Relaxed structures from a DFT study of As on Se's site at the Se core of the 30° Shockley partial in ZnSe (F-43m)

They can include metastable forms and reference structures, such as a clean host or a free molecule. Learned potentials proposed many of the starting structures, and made any amorphous part.

Carriers that the clean core traps (288 Se and 288 Zn atoms, charge +2), relaxed in r2SCAN:
576
Lattice="21.4935 -19.6491 0.9503 20.2659 19.6491 -1.1305 0 0 16.0278" pbc="T T T"
Zn 27.238 10.256 -0.51
Se 27.242 12.694 -0.468
Se 15.679 6.096 -0.392
Zn 24.954 6.977 -0.408
Se 17.983 9.376 -0.38
Se 24.937 9.418 -0.424
Zn 13.331 10.174 -0.448
Zn 20.298 10.203 -0.373
Se 13.36 12.647 -0.44
Zn 15.69 13.454 -0.364
Zn 22.625 13.492 -0.375
Zn 22.728 3.692 -0.269
Se 22.661 6.136 -0.35
Zn 17.997 6.92 -0.349
Se 20.313 12.657 -0.349
Se 22.662 15.944 -0.304
Zn 18.078 16.754 -0.266
Se 25.253 -0.419 -0.066
Zn 20.654 0.413 -0.069
Zn 27.498 0.467 -0.091
Se 18.378 -0.427 -0.036
Zn 13.876 0.393 -0.029
Se 23.129 -3.679 0.102
Zn 18.504 -2.877 0.113
Zn 25.437 -2.876 0.122
Se 16.219 -3.723 0.207
Se 30.21 -3.625 0.23
Zn 16.247 -6.17 0.262
Zn 30.191 -6.126 0.317
Se 13.957 -7.03 0.394
Zn 11.634 -3.061 0.354
Zn 9.292 -6.161 0.57
Se 9.301 -3.716 0.647
Zn 32.563 -2.917 0.575
Se 37.238 -3.73 0.662
Zn 4.704 -2.86 0.781
Se 39.698 -0.433 0.805
Zn 9.352 0.407 0.83
Se 4.776 -0.405 0.904
Se 32.776 -0.422 0.861
Zn 37.417 0.407 0.859
Zn 2.503 0.438 0.962
Se 37.58 2.855 1.064
Se 9.821 2.79 1.228
Zn 5.068 3.711 1.165
Zn 33.082 3.788 1.208
Se 33.064 6.204 1.282
Zn 7.486 6.943 1.329
Zn 30.748 0.667 1.407
Se 30.753 3.033 1.455
Se 12.161 6.036 1.505
Zn 28.41 7.03 1.465
Se 28.407 9.457 1.48
Zn 12.205 3.549 1.55
Se 26.129 6.164 1.591
Zn 14.482 6.883 1.6
Se 14.492 9.353 1.564
Se 21.466 9.397 1.627
Zn 16.813 10.178 1.621
Zn 23.773 10.231 1.587
Se 16.841 12.641 1.64
Se 23.782 12.678 1.616
Zn 26.089 13.513 1.55
Se 16.95 2.842 1.711
Se 23.898 2.862 1.744
Zn 19.254 3.669 1.739
Zn 26.161 3.728 1.664
Se 19.181 6.119 1.66
Zn 21.487 6.947 1.652
Zn 19.161 13.47 1.659
Se 19.213 15.927 1.731
Zn 21.531 16.774 1.714
Se 28.712 -0.406 1.939
Zn 17.177 0.4 1.933
Zn 24.081 0.421 1.924
Se 14.9 -0.442 2.011
Se 21.805 -0.418 1.952
Se 24.226 -16.761 2.094
Zn 19.633 -15.948 2.133
Se 19.653 -3.688 2.13
Se 26.644 -3.666 2.147
Zn 21.951 -2.869 2.098
Se 19.698 -13.498 2.213
Se 26.641 -13.483 2.193
Zn 22.016 -12.668 2.181
Se 22.04 -10.213 2.213
Zn 24.358 -9.399 2.215
Se 24.357 -6.937 2.192
Zn 19.706 -6.14 2.199
Zn 26.676 -6.139 2.229
Zn 15.022 -2.894 2.182
Zn 28.968 -2.893 2.191
Zn 15.126 -12.668 2.309
Se 29.011 -10.234 2.282
Zn 17.423 -9.407 2.269
Se 17.402 -6.962 2.269
Se 31.359 -6.955 2.339
Se 15.116 -10.237 2.365
Zn 31.339 -9.44 2.383
Zn 12.777 -6.193 2.382
Se 12.757 -3.766 2.371
Zn 10.459 -9.398 2.497
Zn 33.696 -6.186 2.509
Se 10.454 -6.965 2.551
Se 33.742 -3.706 2.58
Zn 8.162 -2.85 2.686
Zn 36.096 -2.91 2.67
Se 5.854 -3.693 2.753
Se 8.215 -0.413 2.818
Zn 40.847 0.415 2.825
Se 36.244 -0.443 2.851
Zn 5.959 0.437 2.896
Zn 34 0.457 2.886
Se 1.372 -0.416 2.959
Zn 36.477 3.707 3.083
Se 6.244 2.881 3.151
Se 34.151 2.884 3.19
Zn 8.625 3.611 3.244
Se 8.656 6.091 3.324
Zn 31.908 7.022 3.301
Se 11.006 9.366 3.448
Zn 29.554 3.828 3.474
Se 29.587 6.237 3.455
Zn 10.99 6.884 3.489
Zn 27.238 10.26 3.496
Se 27.242 12.696 3.537
Se 13.434 2.795 3.599
Se 15.682 6.1 3.615
Zn 24.954 6.977 3.599
Se 17.987 9.379 3.626
Se 24.938 9.419 3.583
Zn 13.331 10.176 3.559
Zn 20.301 10.206 3.633
Se 13.36 12.649 3.568
Zn 15.691 13.455 3.644
Zn 22.632 13.496 3.629
Se 11.489 -0.558 3.682
Se 27.333 2.893 3.673
Zn 15.739 3.643 3.692
Zn 22.723 3.689 3.739
Se 22.661 6.135 3.658
Zn 17.998 6.923 3.656
Se 20.319 12.66 3.657
Se 22.677 15.948 3.7
Zn 18.081 16.753 3.745
Se 20.434 2.855 3.759
Se 25.252 -0.418 3.947
Zn 20.616 0.41 3.932
Zn 27.497 0.469 3.919
Se 18.331 -0.42 3.956
Zn 13.657 0.352 4.018
Se 20.76 -16.781 4.127
Zn 23.083 -15.939 4.104
Se 23.128 -3.679 4.116
Zn 18.465 -2.868 4.118
Zn 25.436 -2.875 4.132
Se 23.164 -13.485 4.179
Zn 18.563 -12.671 4.228
Zn 25.488 -12.666 4.197
Se 25.525 -10.205 4.22
Zn 20.884 -9.401 4.221
Se 20.868 -6.947 4.206
Se 27.867 -6.93 4.243
Zn 23.179 -6.137 4.191
Se 16.171 -3.691 4.202
Se 30.212 -3.626 4.236
Se 16.247 -13.5 4.304
Se 18.57 -10.222 4.269
Zn 27.852 -9.405 4.275
Zn 16.226 -6.136 4.267
Zn 30.193 -6.127 4.323
Zn 13.948 -9.412 4.37
Se 13.93 -6.979 4.385
Zn 11.583 -2.844 4.392
Se 11.626 -10.2 4.484
Zn 9.289 -6.141 4.572
Zn 32.564 -2.918 4.581
Se 9.291 -3.711 4.652
Se 37.24 -3.729 4.671
Zn 4.725 -2.856 4.776
Se 39.701 -0.435 4.825
Se 4.815 -0.401 4.892
Se 32.775 -0.421 4.866
Zn 9.6 0.342 4.882
Zn 37.42 0.405 4.871
Zn 2.536 0.435 4.964
Se 37.583 2.852 5.072
Zn 5.082 3.706 5.154
Zn 33.083 3.796 5.215
Se 9.82 2.803 5.256
Se 33.064 6.213 5.288
Zn 7.494 6.939 5.316
Zn 30.75 0.672 5.412
Se 30.755 3.038 5.462
Zn 12.176 3.574 5.536
Se 12.165 6.059 5.513
Zn 28.407 7.031 5.472
Se 28.405 9.458 5.487
Se 26.127 6.162 5.599
Zn 14.486 6.892 5.604
Se 14.496 9.361 5.571
Se 21.468 9.398 5.634
Zn 16.818 10.183 5.627
Zn 23.774 10.233 5.593
Se 16.847 12.646 5.647
Se 23.785 12.681 5.622
Zn 26.092 13.52 5.552
Se 16.944 2.847 5.719
Zn 19.246 3.671 5.747
Zn 26.157 3.726 5.671
Se 19.181 6.121 5.667
Zn 21.486 6.948 5.659
Zn 19.168 13.474 5.666
Se 19.227 15.931 5.738
Zn 21.55 16.777 5.719
Se 23.892 2.86 5.753
Se 28.717 -0.405 5.945
Zn 17.144 0.401 5.937
Zn 24.06 0.418 5.929
Se 14.87 -0.424 6.02
Se 21.777 -0.417 5.956
Se 24.237 -16.763 6.095
Zn 19.636 -15.951 6.142
Se 19.629 -3.681 6.133
Zn 21.932 -2.868 6.103
Se 19.702 -13.501 6.22
Se 26.647 -13.486 6.194
Zn 22.02 -12.671 6.19
Se 22.045 -10.216 6.219
Zn 24.362 -9.401 6.222
Se 24.361 -6.94 6.198
Zn 19.693 -6.132 6.205
Zn 26.679 -6.139 6.235
Se 26.647 -3.667 6.153
Zn 14.981 -2.867 6.195
Zn 28.971 -2.892 6.197
Zn 15.121 -12.641 6.316
Se 29.014 -10.236 6.283
Zn 17.415 -9.391 6.274
Se 31.36 -6.956 6.346
Se 17.384 -6.944 6.272
Se 15.101 -10.205 6.37
Zn 31.341 -9.442 6.387
Zn 12.758 -6.151 6.385
Se 12.715 -3.729 6.375
Zn 10.455 -9.391 6.502
Zn 33.696 -6.186 6.517
Se 10.446 -6.961 6.554
Se 33.742 -3.706 6.587
Zn 36.095 -2.911 6.678
Zn 8.17 -2.837 6.676
Se 5.86 -3.686 6.76
Se 8.257 -0.395 6.808
Zn 40.874 0.412 6.835
Se 36.24 -0.444 6.859
Zn 5.997 0.441 6.882
Zn 33.997 0.458 6.892
Se 1.408 -0.413 6.971
Zn 36.477 3.707 7.085
Se 6.245 2.888 7.154
Se 34.151 2.885 7.195
Zn 8.612 3.649 7.224
Se 8.652 6.118 7.329
Zn 31.909 7.028 7.308
Zn 29.554 3.83 7.48
Se 29.588 6.24 7.461
Zn 10.991 6.893 7.494
Se 11.008 9.374 7.458
Zn 27.234 10.257 7.502
Se 27.235 12.694 7.545
Se 13.425 2.815 7.598
Se 15.682 6.106 7.622
Zn 24.95 6.975 7.606
Se 17.989 9.381 7.634
Se 24.935 9.417 7.59
Zn 13.334 10.178 7.566
Zn 20.303 10.209 7.639
Se 13.362 12.651 7.575
Zn 22.637 13.5 7.635
Se 27.334 2.894 7.678
Zn 15.733 3.651 7.694
Zn 22.715 3.685 7.747
Se 22.656 6.132 7.666
Zn 17.999 6.925 7.662
Se 20.324 12.663 7.664
Zn 15.693 13.456 7.651
Se 22.692 15.953 7.71
Zn 18.084 16.753 7.749
Se 20.424 2.851 7.768
Se 11.507 -0.544 7.928
Se 25.252 -0.42 7.944
Zn 20.589 0.405 7.942
Zn 27.497 0.469 7.921
Se 18.294 -0.418 7.975
Zn 13.672 0.387 8.023
Se 20.771 -16.783 8.134
Zn 23.095 -15.945 8.107
Se 23.128 -3.681 8.112
Zn 18.445 -2.865 8.126
Zn 25.435 -2.877 8.135
Se 23.17 -13.49 8.186
Zn 18.564 -12.672 8.23
Zn 25.495 -12.672 8.2
Se 25.528 -10.209 8.227
Zn 20.885 -9.403 8.222
Se 20.87 -6.95 8.202
Se 27.868 -6.932 8.249
Zn 23.181 -6.139 8.193
Se 16.143 -3.679 8.216
Se 30.212 -3.626 8.243
Se 16.248 -13.501 8.298
Se 18.572 -10.224 8.263
Zn 27.854 -9.407 8.277
Zn 16.211 -6.126 8.276
Zn 30.193 -6.127 8.329
Zn 13.937 -9.376 8.381
Se 13.902 -6.933 8.407
Zn 11.566 -2.86 8.412
Se 11.624 -10.192 8.491
Zn 9.28 -6.152 8.572
Zn 32.564 -2.917 8.588
Se 9.281 -3.721 8.655
Se 37.242 -3.728 8.677
Zn 4.742 -2.851 8.782
Se 39.702 -0.434 8.823
Se 4.883 -0.395 8.913
Se 32.774 -0.421 8.873
Zn 9.543 0.414 8.853
Zn 37.421 0.407 8.873
Zn 2.584 0.428 8.978
Se 37.584 2.854 9.075
Zn 5.087 3.702 9.16
Zn 33.082 3.792 9.219
Se 9.785 2.845 9.259
Se 33.063 6.208 9.291
Zn 7.488 6.953 9.321
Zn 30.747 0.669 9.417
Se 30.753 3.035 9.467
Zn 12.148 3.572 9.517
Se 12.161 6.054 9.525
Zn 28.409 7.032 9.478
Se 28.407 9.46 9.494
Se 26.128 6.163 9.604
Zn 14.484 6.886 9.611
Se 14.495 9.356 9.579
Se 21.465 9.395 9.642
Zn 16.816 10.179 9.634
Zn 23.771 10.233 9.6
Se 23.786 12.682 9.631
Zn 26.094 13.521 9.562
Se 16.926 2.834 9.729
Zn 26.159 3.727 9.676
Se 19.173 6.113 9.675
Zn 21.48 6.944 9.667
Se 16.846 12.643 9.654
Zn 19.167 13.471 9.671
Se 19.224 15.929 9.744
Zn 21.545 16.774 9.721
Se 23.896 2.86 9.756
Zn 19.236 3.661 9.757
Se 21.794 -0.422 9.942
Se 28.713 -0.406 9.949
Zn 24.073 0.418 9.927
Zn 17.111 0.39 9.972
Se 24.245 -16.766 10.105
Zn 19.639 -15.951 10.145
Se 19.641 -3.69 10.12
Zn 21.941 -2.872 10.101
Se 14.807 -0.431 10.093
Se 19.702 -13.501 10.223
Se 26.648 -13.489 10.205
Zn 22.02 -12.671 10.193
Se 22.044 -10.216 10.223
Zn 24.362 -9.401 10.227
Se 24.36 -6.94 10.202
Zn 19.701 -6.141 10.202
Zn 26.678 -6.141 10.24
Se 26.646 -3.669 10.158
Zn 14.987 -2.874 10.227
Zn 28.969 -2.893 10.203
Zn 15.123 -12.657 10.31
Se 29.012 -10.226 10.292
Zn 17.422 -9.404 10.272
Se 17.395 -6.96 10.258
Se 15.11 -10.223 10.35
Zn 31.341 -9.437 10.395
Se 31.36 -6.952 10.353
Zn 12.739 -6.112 10.427
Zn 10.46 -9.392 10.51
Zn 33.697 -6.184 10.523
Se 12.678 -3.655 10.464
Se 10.442 -6.956 10.565
Se 33.743 -3.704 10.593
Zn 8.192 -2.874 10.686
Zn 36.096 -2.909 10.683
Se 5.871 -3.679 10.777
Zn 40.868 0.415 10.832
Se 8.378 -0.413 10.861
Se 36.241 -0.442 10.862
Zn 6.062 0.43 10.921
Zn 33.997 0.457 10.897
Se 1.399 -0.415 10.957
Zn 36.477 3.706 11.09
Se 6.249 2.881 11.168
Se 34.151 2.884 11.201
Zn 8.594 3.682 11.236
Se 8.646 6.138 11.34
Zn 31.907 7.016 11.314
Zn 29.554 3.825 11.487
Se 29.586 6.234 11.467
Zn 10.989 6.899 11.502
Se 11.007 9.376 11.466
Zn 27.233 10.251 11.509
Se 13.371 2.755 11.621
Se 15.665 6.075 11.631
Zn 24.951 6.974 11.611
Se 17.98 9.367 11.64
Se 24.933 9.415 11.597
Zn 13.333 10.179 11.573
Zn 20.295 10.2 11.646
Se 13.361 12.651 11.582
Se 27.231 12.688 11.556
Zn 22.63 13.494 11.642
Se 27.332 2.891 11.684
Zn 15.71 3.616 11.705
Se 22.658 6.133 11.671
Zn 17.985 6.908 11.67
Se 20.317 12.656 11.671
Zn 15.692 13.456 11.657
Se 22.678 15.948 11.715
Se 20.435 2.851 11.769
Zn 22.723 3.688 11.751
Zn 18.081 16.754 11.753
Se 18.359 -0.433 11.946
Se 25.252 -0.42 11.95
Zn 20.639 0.408 11.931
Zn 27.497 0.467 11.928
Se 20.769 -16.782 12.14
Zn 23.094 -15.943 12.112
Se 23.128 -3.681 12.117
Zn 18.485 -2.881 12.122
Zn 25.436 -2.877 12.141
Se 23.168 -13.488 12.192
Zn 18.563 -12.674 12.235
Zn 25.492 -12.669 12.206
Se 25.526 -10.207 12.234
Zn 20.885 -9.405 12.228
Se 20.869 -6.951 12.207
Zn 23.181 -6.139 12.199
Se 16.194 -3.722 12.193
Zn 13.781 0.398 12.167
Se 16.246 -13.502 12.302
Se 18.571 -10.226 12.27
Zn 27.852 -9.406 12.288
Se 27.866 -6.93 12.257
Zn 16.239 -6.168 12.271
Zn 30.192 -6.126 12.337
Se 30.211 -3.625 12.25
Zn 13.951 -9.435 12.364
Se 13.937 -7.001 12.369
Se 11.624 -10.206 12.496
Zn 9.28 -6.183 12.591
Zn 11.58 -3.039 12.575
Zn 32.563 -2.917 12.595
Se 9.264 -3.739 12.693
Se 37.24 -3.728 12.683
Zn 4.722 -2.854 12.791
Se 39.7 -0.434 12.824
Se 4.842 -0.396 12.893
Se 32.775 -0.422 12.88
Zn 37.419 0.407 12.878
Zn 2.549 0.433 12.964
Zn 9.309 0.454 12.96
Se 37.582 2.855 13.082
Zn 5.078 3.706 13.17
Zn 33.082 3.788 13.227
Se 11.545 -0.592 13.278
Se 9.764 2.851 13.265
Se 33.063 6.204 13.299
Zn 7.484 6.951 13.342
Zn 30.748 0.668 13.424
Se 30.753 3.033 13.474
Se 12.153 6.048 13.531
Zn 28.407 7.022 13.486
Se 28.401 9.449 13.501
Zn 12.155 3.572 13.565
Se 26.125 6.16 13.611
Zn 14.48 6.882 13.62
Se 14.491 9.352 13.585
Se 21.463 9.395 13.648
Zn 16.813 10.176 13.64
Zn 23.77 10.227 13.608
Se 23.775 12.674 13.639
Zn 26.081 13.503 13.575
Se 16.952 2.838 13.729
Zn 26.16 3.725 13.683
Se 19.178 6.12 13.681
Zn 21.485 6.946 13.672
Se 16.842 12.639 13.66
Zn 19.163 13.47 13.678
Se 19.216 15.928 13.75
Zn 21.536 16.776 13.729
Se 23.897 2.86 13.763
Zn 19.257 3.673 13.758
Zn 24.077 0.418 13.938
Se 21.798 -0.419 13.957
Se 28.712 -0.407 13.957
Zn 17.286 0.412 13.958
Se 24.237 -16.765 14.112
Se 19.651 -3.692 14.134
Zn 21.95 -2.87 14.111
Se 15.037 -0.489 14.054
Zn 19.636 -15.95 14.152
Se 19.699 -13.499 14.231
Se 26.644 -13.487 14.211
Zn 22.018 -12.67 14.2
Se 22.042 -10.215 14.231
Zn 24.36 -9.4 14.235
Se 24.358 -6.939 14.21
Zn 19.706 -6.143 14.212
Zn 26.677 -6.14 14.249
Se 26.644 -3.668 14.166
Zn 15.083 -2.948 14.222
Zn 28.969 -2.893 14.211
Zn 15.124 -12.663 14.32
Se 29.01 -10.228 14.303
Zn 17.422 -9.412 14.282
Se 17.4 -6.967 14.274
Se 15.109 -10.231 14.363
Zn 31.339 -9.438 14.405
Se 31.358 -6.953 14.361
Zn 12.794 -6.318 14.417
Se 12.838 -3.894 14.434
Zn 10.454 -9.419 14.52
Zn 33.695 -6.185 14.531
Se 10.448 -6.987 14.574
Se 33.742 -3.705 14.601
Zn 8.133 -2.892 14.718
Zn 36.095 -2.91 14.69
Se 5.831 -3.7 14.786
Zn 40.858 0.415 14.837
Se 8.14 -0.431 14.886
Se 36.242 -0.442 14.869
Zn 5.887 0.46 14.949
Zn 33.997 0.456 14.905
Se 1.388 -0.413 14.96
Zn 36.476 3.705 15.099
Se 6.225 2.891 15.184
Se 34.15 2.883 15.209
Zn 8.592 3.659 15.274
Zn 31.907 7.011 15.323
Se 8.644 6.119 15.355
Zn 29.554 3.823 15.495
Se 29.586 6.232 15.476
Zn 10.986 6.889 15.517
Se 11.005 9.368 15.472
Se 13.435 2.786 15.608
Se 11.62 -0.613 15.737
Se 27.333 2.891 15.693
Zn 15.752 3.644 15.712
Se 20.44 2.855 15.778
Se 20.763 -16.781 16.148
Zn 23.086 -15.94 16.121
Se 23.164 -13.486 16.199
Zn 18.562 -12.674 16.245
Zn 25.488 -12.668 16.215
Se 25.524 -10.207 16.242
Zn 20.883 -9.403 16.238
Se 20.869 -6.95 16.22
Zn 23.18 -6.138 16.208
Se 16.246 -13.503 16.314
Se 18.57 -10.225 16.283
Zn 27.85 -9.406 16.299
Se 27.865 -6.93 16.266
Zn 13.96 -9.458 16.395
Se 11.627 -10.212 16.507
